Computed values

NiCuAg8 (Cmmm, No. 65); HISS; theoretical band-gap energy 0.00 eV